Computed values

(0 0 1)-oriented Ca2AgN surface (Cmcm, #63) / r2SCAN / r2SCAN molecular adsorption energy of NH3: -0.74 eV
Be4As2O (I-42d), (100) surface / r2SCAN+rVV10 / ionization energy: 4.78 eV
Na2CdF4 (Fd-3m) / r2SCAN+rVV10 / calculated density: 3.89 g/cm³ / E_coh per atom: 3.72 eV per atom
(1 0 0)-oriented Cr3Si-type V3Ni surface / r2SCAN / E_surf: 2.88 J m-2